Te (space group P3_121), +0.5% uniaxial strain along [0001]
functional: PET-OMat-S (machine-learned potential)
minimum optical phonon frequency ω_min at the Γ point (imaginary modes negative): 78.14 cm^-1

Cr2AlB (space group P6_3/mmc), +1.6% uniaxial strain along [11-20]
functional: DFT (PBEsol)
minimum optical phonon frequency ω_min at the Γ point (imaginary modes negative): 115.0 cm^-1